DFT results

intermetallic MnFeAl2(010) slab in Pmmm, terminated by half a plane of Al, with MnFe beneath by r2SCAN -> E_surf 2.2 J/m²
rhombohedral B4C(01-12) slab, B-terminated, with 2 B beneath by r2SCAN -> E_surf 2.5 J/m²
lanthanum zinc oxide La2Zn2O5 in Pnma, (001) facet, terminated by 2 O, with O beneath by r2SCAN -> E_surf 0.9 J/m²
farringtonite-type Co3(PO4)2 in P21/c, (001) surface, ending in half a plane of Co over O by r²SCAN+U -> E_surf 0.8 J/m²
zirconium titanium nitride ZrTi4N in C2/c, (001) facet, terminated by half a plane of Zr, with Ti beneath by r2SCAN -> E_surf 2.4 J/m²
gold tin antimonide Au3Sn2Sb2 in C2/m, (20-1) facet, Sn-terminated, with AuSb beneath by r²SCAN+rVV10 -> E_surf 0.7 J/m²
clinopyroxene MgCaGe2O6(010) slab, terminated by 2 O, with Ca beneath by r2SCAN -> E_surf 1.0 J/m²
Pb2(HF2)(PF6)F2 in P-1, (111) surface, ending in 3 F over PbF by r²SCAN+rVV10 -> E_surf 0.3 J/m²
LiZn(CO3)(OH) in Pmn21, (100) facet, LiZn(CO3)(OH)-terminated, with LiZn(CO3)(OH) beneath by r2SCAN -> E_surf 0.5 J/m²
C14 Co2Mg(10-10) slab in P63/mmc, Mg2Co-terminated, with 2 Co beneath by r2SCAN -> E_surf 1.6 J/m²
La2InGa in P4/mmm, (100) surface, ending in half a plane of InGa over 2 La by r2SCAN -> E_surf 1.1 J/m²
strontium magnesium silicide SrMg3Si3 in Cmcm, (041) facet, Sr-terminated, with Mg beneath by r2SCAN -> E_surf 0.7 J/m²
intermetallic Lu2CoAl3(10-10) slab in P63/mmc, Lu2Al-terminated, with 2 Al beneath by r2SCAN -> E_surf 1.5 J/m²
RbMnF4·H2O in C2/c, (10-1) surface, ending in H over HO by r²SCAN+U -> E_surf 0.2 J/m²
Pd2Si in P4/nmm, (001) surface, ending in Pd over Si by r2SCAN -> E_surf 1.5 J/m²
strontium hafnium oxide Sr4Hf3O10 in I4/mmm, (001) facet, O-terminated, with Sr beneath by r2SCAN -> E_surf 0.9 J/m²